We ran r2SCAN + spin-orbit coupling on p-type carriers in orthorhombic ErSeI (Pmmn, No. 59) and found that its maximum PF/τ at 300 K is 9.7 ×10¹⁰ W/(m K² s), its maximum PF/τ at 600 K is 23 ×10¹⁰ W/(m K² s) and its maximum PF/τ at 900 K is 33 ×10¹⁰ W/(m K² s).